Compound & Symmetry & Theory & Result \\
\hline
(110)-oriented AlPt$_2$Li surface & Fm-3m, no. 225 & DFT-r2SCAN & γ$_{surf}$ 1.41 J/m^2 \\
NaGaTe2 & Fdd2 & r²SCAN+rVV10 & magnetic moment per atom 0.00 μB per atom \\
Cs2AgCrTe4 & Fddd & r²SCAN+rVV10 & calculated density 5.19 g/cc; energy above the lowest-energy combination of other phases 140 meV per atom; atomisation energy per atom 2.91 eV atom⁻¹; density of states at the Fermi energy 0.28 per eV per atom \\
KNb8O14 & P2/m & DFT-r2SCAN & volume 13.4 Å³ per atom \\